DFT results

At the DFT-PBEsol level, orthorhombic VTiSi₂ (space group Cmmm) shows a length of lattice vector a of 3.436 Å, a unit cell dimension b of 4.195 Å, a c-axis length of 7.424 Å, a crystallographic density Dx of 4.810 g cm⁻³, an average nearest-neighbor distance of 2.504 Å and a minimum distance between any two atoms of 2.478 Å.
According to DFT (r2SCAN), the point defect Te_Cl (site 2 of 2) in monoclinic K₄Na₄AsPCl₂ (space group Pm) (1 in 4) has a length of lattice vector a of 8.330 Å, a unit cell dimension b of 4.751 Å, a c-axis length of 9.029 Å, an avg. dopant–NN distance (9 neighbors) of 3.376 Å and an atomic volume change ΔΩ/Ω0 of 2.548 %.
At the DFT-PBEsol level, a (110) film of FeRh (about 10 Å thick) shows a length of lattice vector a of 2.974 Å, a unit cell dimension b of 4.207 Å, an average nearest-neighbor distance of 2.540 Å and a thickness t measured between outermost atomic centres of 8.505 Å.
At the DFT-PBEsol level, the point defect Fe_Al in monoclinic In₂AlGaAs₃Sb (space group Pm) (1 in 4) shows a length of lattice vector a of 6.914 Å, a unit cell dimension b of 4.158 Å, a c-axis length of 7.366 Å, an avg. dopant–NN distance (4 neighbors) of 2.413 Å and an atomic volume change ΔΩ/Ω0 of -1.008 %.
According to DFT-PBEsol, tetragonal KNaAl₂Te₄ (space group I422) has a length of lattice vector a of 8.316 Å, a c-axis length of 6.843 Å, a crystallographic density Dx of 4.396 g cm⁻³, an average nearest-neighbor distance of 2.841 Å and a mean interatomic distance between aluminum and its 4 nearest neighbouring atoms of 2.648 Å.
At the DFT-PBE level, FeNiB2 (space group I-4m2) shows a length of lattice vector a of 2.954 Å, a c-axis length of 14.71 Å, a crystallographic density Dx of 7.045 g cm⁻³, an average nearest-neighbor distance of 1.956 Å and a minimum distance between any two atoms of 1.804 Å.
According to PBE+D3(BJ), monoclinic ZrSnS₄ (space group P2/m) has a length of lattice vector a of 5.732 Å, a unit cell dimension b of 3.642 Å, a c-axis length of 6.406 Å, a crystallographic density Dx of 4.202 g cm⁻³, an average nearest-neighbor distance of 2.557 Å and an angle β between the conventional lattice vectors a and c of 91.98 deg.
According to DFT-PBE, hexagonal LaCeBr₆ (space group P6̄) has a length of lattice vector a of 8.191 Å and a c-axis length of 4.410 Å.